Zr₅Pd₉P₇ in Amm2, (011) face, top layer Pd, then P and Pd by r2SCAN => work function φ 4.72 eV
NaCaSiO₃(OH) in P2₁, substitutional fluorine impurity at the oxygen site, crystallographic site 2a located at 0.18, 0.0, 0.8 by HSE06 => trap level E_t − E_v (+1/-1) 4.35 eV, trap depth E_c − E_t (+1/-1) 1.94 eV
(ScₓIn₁₋ₓ)₂Ge₂O₇ (x = 0.9) in C2/m, substitutionally disordered alloy by HSE06 => calculated bandgap 5.77 eV
AgV(SO₄)₂ in R3̄, (101̄4) face, top layer O, then O and O, from the bulk band edges by r²SCAN+U => electron affinity 5.20 eV
NaErSe₂ in R3̄m, (101̄4) face, top layer Se, then NaEr by r2SCAN (remark: 4f levels left out) => isotropic surface stress f (tensile positive) 0.7 N/m
Ba₃HfF₁₀ in Cmcm, interstitial barium by r²SCAN with HSE06 band edges (remark: further charges may be stable) => PL band width W(300 K) for hole capture by the +1 state 0.63 eV
Zr3Se in P42/n, (001) surface, ending in Zr (out of ZrSe) over Se (out of ZrSe) and Zr by r2SCAN => surface formation energy 1.65 J/m²
SrAl₂O₄ in C2, (001) face, top layer O, then Al and, on the other side, top layer O, then Sr by r2SCAN => averaged surface energy E_surf 1.31 J/m², height of occupied surface states above the valence-band maximum (VBM) 1.06 eV, offset of the empty surface band minimum below the bulk CBM 0.12 eV, mean direction-averaged surface stress (tensile positive) 0.1 N/m